formula & symmetry & functional & Ti-3d N(E$_F$) per eV per Ti atom & Ir-5d N(E$_F$) per eV per Ir atom & Zn-3d N(E$_F$) per eV per Zn atom \\
\hline
Ti$_4$Ir$_5$Zn & P4/mmm & r2SCAN meta-GGA & 1.04 & 0.29 & 0.007 \\